Calculations on lanthanum tin lead oxide (La₄SnPb₃O₄) (I4mm, tetragonal) with r2SCAN (remark: without LO-TO splitting) yield a maximum zone-center phonon frequency (no LO-TO splitting) of 499 cm⁻¹. Calculations on Li3F2Cl (P-3m1) with PET-MAD-S 1.6 (machine-learned potential) (remark: without LO-TO splitting) yield a maximum zone-center phonon frequency (no LO-TO splitting) of 508 cm⁻¹.